Mn2Zr2CSi2 (space group I4/mmm) | PBEsol+DMFT | largest lasting moment of a d shell in the paramagnet: 0.830 μB | largest instantaneous moment of a d shell: 2.029 μB | mass enhancement of the quasiparticles: 2.004